Ba4CaZn in P4/mmm, (110) surface, 8.7 Å film by r2SCAN -> computed band gap 0.00 eV
orthorhombic Al7 Cd1 In6 Mg2 Sr4 in Amm2, no. 38, pair arrangement: intermediate by PBEsol (remark: doubtful) -> pair interaction energy E_int (negative values indicate attraction) 0.057 eV
VWFe2 in P4/mmm by PET-OMat-S (machine-learned potential) -> VRH shear modulus G 107.3 GPa, Young's modulus E in the Hill approximation 281.0 GPa, stiffness matrix element C11 439.6 GPa, stiffness matrix element C12 116.8 GPa, stiffness matrix element C13 178.9 GPa, stiffness matrix element C33 383.1 GPa
tetragonal Al2 As5 Ga3 in I-4m2, no. 119, germanium substitutional on gallium (site 2 of 2), site fraction 1/9 by PBEsol -> energy of substitution 1.41 eV
Cr8Co in I4/mmm, (100) surface, 8.4 Å film by r2SCAN (remark: doubtful) -> electronic density of states near the Fermi level (within about 0.2 eV) 0.813 states/eV per atom, spin polarisation of the electronic states near the Fermi level 57.14 %, maximum local spin moment 3.320 μB
hexagonal Ca2 Mg6 Y1 in P6/mmm, no. 191, neutral magnesium vacancy, 27-atom host supercell by PBEsol -> electronic density of states near the Fermi level (within about 0.4 eV) 0.857 states/eV per atom
trigonal Cd6 Se5 Te1 in P31m, no. 157 by N12 -> hole conductivity effective mass (directional harmonic mean) 0.180 mₑ
rhombohedral Pb2 S1 Te1(11-20) surface in R3m, no. 160, film thickness 6.4 Å by r²SCAN+rVV10+SOC -> computed band gap 1.13 eV
tetragonal Co5 Ge1 Si4(110) surface in P4/m, no. 83, film thickness 4.5 Å by BEEF-vdW -> electronic density of states near the Fermi level (within about 0.2 eV) 0.933 states/eV per atom
orthorhombic Ba1 Ni1 Si1(001) surface in Cmce, no. 64, film thickness 3.8 Å by r2SCAN -> average nearest-neighbor distance 2.536 Å, slab thickness between the outermost nuclei 2.622 Å, shortest nearest-neighbor distance 2.115 Å
triclinic Bi1 O3 Sc1 in P-1, no. 2, neutral scandium antisite on the bismuth site, 30-atom supercell, referenced to the pure elements by PBEsol -> defect formation energy -5.12 eV
monoclinic S8 Sn2 Ti1 V1 in P2/m, no. 10, atomically thin sheet, 2 layers thick by TM -> electronic density of states near the Fermi level (within about 0.2 eV) 0.262 states/eV per atom, spin polarisation of the electronic states near the Fermi level 78.57 %, maximum local spin moment 0.943 μB
W2Ru3Co3 in P-6m2, neutral W vacancy (site 1 of 2), 24-atom cell, from the pure elements by HSE06 (remark: doubtful: it includes the strain energy of another functional's geometry) -> defect formation energy -2.92 eV
orthorhombic Ni1 Sc1 Sn1(100) surface in Pnma, no. 62, film thickness 6.6 Å by HSE06 (remark: doubtful: it includes the strain energy of another functional's geometry) -> surface energy γ 1.59 J/m2
orthorhombic Cu3 La4 O4 S4 in Fmm2, no. 42, neutral lanthanum interstitial, 30-atom host supercell by PBEsol (remark: doubtful: it relaxed to a cell whose proportions differ from the given one's by over 8%) -> electronic density of states near the Fermi level (within about 0.4 eV) 0.217 states/eV per atom
UPb2TeO8 in P21/c, neutral O vacancy (site 3 of 4), 24-atom cell by PBEsol+U -> total magnetization of the cell 2 μB, maximum local spin moment 0.821 μB
hexagonal Cu2 Nb1 in P6/mmm, no. 191 by PET-MAD-S 1.6 (machine-learned potential) -> bulk modulus B0 148 GPa
monoclinic Co5 Ga1 in C2/m, no. 12 by PBEsol -> volume per atom 10.8 A^3/atom
orthorhombic Cu1 La1 Ni1 Y1 in Amm2, no. 38, neutral yttrium vacancy, 24-atom host supercell by r2SCAN -> average nearest-neighbor outward relaxation at the defect site 0.177 Å, maximum change in position of a host atom 0.350 Å
triclinic Cd3 Hg2 S6 Zn1 in P1, no. 1 by PBEsol (remark: doubtful) -> static k value 12.4
Ca1 Cu1 P2, slab cut parallel to the (100) plane, thickness ≈ 10 Å, indices referred to the ordered cell, Y substituted for the outermost Ca by PBEsol -> computed band gap 0.00 eV
orthorhombic Cd2 O1 Se1(110) surface in Cmc2₁, no. 36, film thickness 7.2 Å by HSEsol (remark: doubtful: this k-mesh is coarse for a metal) -> electron affinity (EA) 4.37 eV
tetragonal Ca1 Cu4 P2(001) surface in P4₂/mnm, no. 136, film thickness 7.5 Å by SOGGA -> electronic density of states near the Fermi level (within about 0.2 eV) 0.425 states/eV per atom
hexagonal Au1 In1 Zr1(11-20) surface in P6₃/mmc, no. 194, film thickness 4.8 Å by r²SCAN+SOC -> electronic density of states near the Fermi level (within about 0.2 eV) 0.968 states/eV per atom